First-principles data

Formula, Space group, System, Theory, Remark, Result
InNbC2, No. 186, -, RPBE, -, hole conductivity effective mass (directional harmonic mean) 0.658 mₑ
In2Al3P2As3, No. 160, -1% equibiaxial strain in (11-20), RPBE, -, hole conductivity effective mass (directional harmonic mean) 0.227 mₑ; strain-induced change in total energy 1.986 meV atom⁻¹; mean biaxial stress (tension positive) -1.312 GPa
Al6AsP2Sb3, No. 8, "ε = +1.6% along [001], all other strain components zero", GGA-PBE, -, hole conductivity effective mass (directional harmonic mean) 0.202 mₑ; strain-induced change in total energy 2.360 meV atom⁻¹; uniaxial tensile stress (negative in compression) 1.807 GPa
Sn3ZnO4, No. 12, -, DFT-LDA, -, hole conductivity effective mass (directional harmonic mean) 0.267 mₑ
WSeTe, No. 187, -, DFT-LDA, -, hole conductivity effective mass (directional harmonic mean) 0.572 mₑ
Zn5SeTe4, R3m, -, GGA-PBEsol, -, hole conductivity effective mass (directional harmonic mean) 0.189 mₑ
Cs2TaNbO6, No. 225, -, LAK, doubtful, hole conductivity effective mass (directional harmonic mean) 1.511 mₑ
SnZnTe2, -, "sheet, +1.5% biaxial strain in its plane", LAK, -, hole conductivity effective mass (directional harmonic mean) 0.907 mₑ; strain-induced change in total energy 4.255 meV atom⁻¹; mean in-plane 2D stress (positive = tensile) 1.014 N/m